DFT results

rhombohedral Al1 Ga1 Ge2 Li2 (R3m, no. 160), +5.4% shear strain between [11-20] and [0001]; DFT (PBE); wavenumber of the lowest-lying optical phonon at the Brillouin zone centre (negative if imaginary) 59.36 1/cm
AgAuCuSn (P3m1), -3% biaxial strain in the (0001) plane; r2SCAN meta-GGA; volume 19.3 Å³ per atom
rhombohedral Ag1 As1 Cl1 Ni1 (R3m, no. 160); MACE-MPA-0 (machine-learned potential); ΔH_f -0.20 eV atom⁻¹
orthorhombic Hf1 N1 Zr1 (Cmmm, no. 65), -2.4% biaxial strain in the (100) plane; DFT (PBEsol); distance from nitrogen to the furthest atom in its first coordination sphere 2.232 Å; perpendicular strain ε_⊥ along the (100) normal 1.411 %
tetragonal cobalt(II) iodide (CoI2) (P4/mmm, no. 123); LDA (VWN) (remark: not the ground state); magnetic moment 0.75 μB/atom
hexagonal Bi1 Pd2 Sb1 (P-6m2, no. 187); LAK; D(E_F) 0.454 states/eV per atom; avg. Fermi velocity v_F 8.864 10⁵ m/s
beta-quartz silica, -2% biaxial strain in the (11-20) plane; r2SCAN+D4 (remark: doubtful); harmonic average of the effective mass of holes over crystal directions 2.428 m₀
orthorhombic As1 Ba1 Mn1 Pb1 (Imm2, no. 44); r2SCAN meta-GGA; D(E_F) 0.373 states/eV per atom; largest on-site spin moment 3.973 μB
monoclinic Au1 Cu2 Sn3 (Cm, no. 8), -0.75% biaxial strain in the (001) plane; DFT (PBE); average DOS within approximately ±0.4 eV of the Fermi level 0.378 states/eV per atom; ΔE vs. the undeformed cell 0.764 meV/atom; mean in-plane normal stress in the tension-positive convention -0.823 GPa
tetragonal Fe1 Li1 P1 (P4/nmm, no. 129), +1.5% uniaxial strain along [001]; PET-MAD-S 1.6 (machine-learned potential); ΔE vs. the undeformed cell 0.878 meV/atom; tension-positive uniaxial stress 1.406 GPa
tetragonal Mg1 O2 Sn1 (P4mm, no. 99); rVV10; volume 18.1 Å³ per atom
Cd5S4Se (I4/mmm); PET-OMat-S (machine-learned potential); single-crystal elastic constant C44 31.72 GPa; Voigt-Reuss-Hill Poisson ratio ν_VRH 0.293; polycrystalline longitudinal sound velocity 4.345 km/s; polycrystalline transverse sound velocity 2.350 km/s; Debye characteristic temperature from elastic data 281.0 K
orthorhombic Al1 K1 S1 Te1 (Pmm2, no. 25); PET-OMAD-S (machine-learned potential); volume 31.5 Å³ per atom
monoclinic Co1 H11 Na1 Zr2 (C2/m, no. 12); DFT (PBE); d_avg (H site to first-shell neighbours) 1.950 Å
trigonal Al1 As1 B1 N1 (P3m1, no. 156); optB88-vdW; average DOS within approximately ±0.2 eV of the Fermi level 0.121 states/eV per atom
monoclinic Mo2 Ta1 W5 (Pm, no. 6), -1% biaxial strain in the (010) plane; DFT (PBEsol); distance from tungsten to the furthest atom in its first coordination sphere 2.759 Å; perpendicular strain ε_⊥ along the (010) normal 0.921 %